Computed values

compound & case & functional & remark & log10 of the uptake rate on Ru(0001) over that on SiOCH (250 °C) & log10 of the uptake rate on Ru(0001) over that on SiOCH (350 °C) \\
\hline
bare Ru(0001) vs. methylated a-SiO$_{2}$ as a SiOCH model (2.8 nm⁻² Si-CH$_{3}$, 1.4 nm⁻² OH) & initial uptake of RuO4 after the inhibitor 1,3-dimethylimidazol-2-ylidene (100 Pa; a full layer wherever it stays), precursor at 10 Pa & transition-state theory on optB88-vdW//r2SCAN+rVV10 (no better than guessing on published processes) & r2SCAN+rVV10 missed its lab check on sticking probabilities; first steps on ideal surfaces, not a film's selectivity; one patch of a glass that a learned potential made; the slab may have a lower form; this approach missed its lab check on selectivity; uptake on Ru(0001) may be too high; uptake on SiOCH may be too low & 10.5 & 9.5 \\